Simulation summary

Crystal & Space group & experiment & Method & Result \\
\hline
LaB6 & Pm-3m & - & LDA & electronic DOS in a window of about ±0.2 eV centered on the Fermi energy 0.131 states/eV per atom \\
GdB6 & Pm-3m & a = 4.108 Å (cubic, CsCl type) & PBEsol & unit-cell parameter a 4.089 angstrom \\